First-principles data

[r²SCAN] CaF2 (Fm-3m), Cu migration by the interstitial mechanism, path: the lowest for long-range travel, charge +2 (remark: a rival form or path lies close; the supercell may bias an open shell's anisotropy; not checked against measurements): strain derivative of the migration barrier for biaxial strain in the (001) plane (tensile positive), minimum over orientations = -131 meV/%, biaxial strain sensitivity of the activation energy for migration, (001) plane, tension positive, signed maximum over orientations = -27 meV/%, minimum strain derivative of the migration barrier over orientations, uniaxial stress along [110] (tensile strain positive) = -59 meV/%, max. dE_m/dε over orientations (uniaxial stress ∥ [110], tensile ε > 0) = 29 meV/%
[GGA-PBEsol] bixbyite indium oxide, vanadium diffusing interstitially, path: the lowest for long-range travel, charge +3 (remark: the supercell may bias an open shell's anisotropy; a doubtful electronic state; not checked against measurements): strain derivative of the migration barrier for biaxial strain in the (001) plane (tensile positive), minimum over orientations = -170 meV/%, biaxial strain sensitivity of the activation energy for migration, (001) plane, tension positive, signed maximum over orientations = 77 meV/%, minimum strain derivative of the migration barrier over orientations, uniaxial stress along [110] (tensile strain positive) = -91 meV/%, max. dE_m/dε over orientations (uniaxial stress ∥ [110], tensile ε > 0) = 109 meV/%